Compound & Case & Method & Remark & Result \\
\hline
interstitial chlorine in amorphous indium zinc oxide (In:Zn = 5:1) & averaged across sites & HISS & a learned potential made the glass; not checked against measurements; a lower hop is often missed; one hop doesn't show how mobile it is & minimum Cl jump barrier, charge state -1 1.35 eV \\
oxygen vacancy in amorphous In–Sn–O (In:Sn = 5:1) & averaged across sites & DD-PBE0 & a learned potential made the glass; not checked against measurements; only 5 of 24 sites gave a value; in r2SCAN it would probably ionise first at most sites; a larger cell would probably lower r2SCAN's barrier at most sites & E_m,min for one vacancy hop, q = 0 2.33 eV \\
interstitial hydrogen in amorphous gallium tin oxide (Ga:Sn = 1:1) & averaged across sites & DFT-HSE06 & a learned potential made the glass; not checked against measurements; only 5 of 12 sites gave a value & lowest elementary-step barrier for H leaving a metal to become a hydroxyl, charge -1 0.62 eV \\
a-In-Ga-Zn-O (In:Ga:Zn = 1:3:6) containing an F_i defect & mean over 3 sites with 1 Ga + 1 Zn around the defect's anion & DFT-HSE06 & a learned potential made the glass; not checked against measurements; a lower hop is often missed; one hop doesn't show how mobile it is & minimum F jump barrier, charge state -1 0.52 eV \\
interstitial oxygen in amorphous indium gallium oxide (In:Ga = 1:2) & averaged across sites & HSE06 (relaxed in HSE06) & a learned potential made the glass; not checked against measurements; it may sooner change its charge at some sites; a lower hop is often missed & lowest single-hop barrier (charge -2, the spare oxide ion moves on) 1.07 eV \\
oxygen interstitial (O_i) in amorphous InGaZnO₄ & mean over 3 sites with 2 Ga + 1 Zn around the defect's anion & DFT-HSE06 & a learned potential made the glass; not checked against measurements; it may sooner change its charge at some sites; a lower hop is often missed & lowest single-hop barrier (charge -2, the spare oxide ion moves on) 0.96 eV \\
an interstitial N2 molecule in amorphous In-Ga-Zn oxide (In:Ga:Zn = 2:1:1) & mean over sites beside voids & DFT-HSE06 & a learned potential made the glass; not checked against measurements; a lower hop is often missed; one hop doesn't show how mobile it is & lowest single-hop diffusion barrier for N₂ (q = 0) 1.81 eV \\
interstitial oxygen in amorphous indium zinc oxide (In:Zn = 1:1) & averaged across sites & DFT-HSE06 & a learned potential made the glass; not checked against measurements; it may sooner change its charge at most sites; a lower hop is often missed; the sites that gave a value needn't be typical & lowest single-hop barrier (charge -2, the spare oxide ion moves on) 0.75 eV \\